- rhombohedral GaIn3Se4 (R3m), under uniaxial strain of +1.6% in the [11-20] direction: HSE06+D3(BJ) calculated band gap 0.98 eV